Calculated properties

Formula & Symmetry & Theory & Gap slope with pressure [meV/GPa] & Calculated gap slope with log volume [eV] & Calculated least direct gap slope with log volume [eV] & Hydrostatic bulk modulus [GPa] \\
\hline
N2H9InP2O8 & No. 43 & DFT-r2SCAN & 122 & -10.0 & -10.0 & 82.1 \\
Sr2GaNbO6 & No. 225 & DFT-r2SCAN & 15.0 & -2.69 & -2.69 & 180 \\